{"compound": "α-cristobalite SiO2(101) surface with 4.9 single silanol groups per nm²", "system": "band of the O-H stretch of weakly hydrogen-bonded OH bonded to Si (the higher in wavenumber of 2 such; 2 modes per cell) at the reacting site before the step O-H* + SiMe2(NMe2)2 → O-SiMe2(NMe2)* + HNMe2, simulation cell of 1.6 nm²", "method": "rev-vdW-DF2", "mean length of the bonds involved in the stretch [Å]": 0.976}
{"compound": "bare m-ZrO2(-111) surface", "system": "surface O atom (bonded to 2 Zr, and to Al of the adsorbate; level with the adsorbate-free surface's top heavy atom) beside intact adsorbed AlCl3, at a coverage of 0.75/nm²", "method": "HSE06 ΔSCF on r²SCAN+rVV10 geometries", "remark": "its lab check passed, but had no case like this; at best metastable, as a reacted form is lower", "O 1s core-level binding energy (CLBE, from the surface's pre-adsorption vacuum level, aligned to one measured peak) [eV]": 535.31, "O 1s chemical shift referenced to the substrate's own O 1s line [eV]": 0.13}
{"compound": "beta-N4Si3", "space_group": "#176", "system": "B at the Si position paired with C at the Si position, spin-polarized, total moment 2 μB at charge state +1 and 1 μB at charge state 0, not the lowest-energy structure but a metastable one at charge state +1", "method": "DD-r²SCAN + one-dimensional multiphonon theory with HSE06 coupling", "remark": "from an extrapolated curve; such values missed their lab check badly, and real capture can be far faster", "direct multiphonon-emission cross section for valence-band hole capture at 300 K, q = 0 [cm²]": 1.9e-14}
{"compound": "SiO2 on unstrained Si0.75Ge0.25(001)", "system": "Ge atom (bonded to 3 Si at 2.38 to 2.48 Å; 0.0 Å from the defect's centre; 0.4 Å into the Si0.75Ge0.25 from the interface) at a Ge dangling bond (backed by three Si) (charge -1; 0.4 Å into the Si0.75Ge0.25 from the interface) in a stack", "method": "PBEsol ΔSCF on HSE06 geometries", "remark": "atoms' shifts narrowly missed their lab check; one small model of the interface; the alloy is an ordered stand-in", "ΔEB(Ge 2p) relative to the same atom in the defect-free system [eV]": -1.37, "initial-state component of the Ge 2p CLS vs. the same atom in the defect-free cell [eV]": -1.24, "final-state contribution to the Ge 2p core-level shift relative to the same atom without the defect [eV]": -0.13}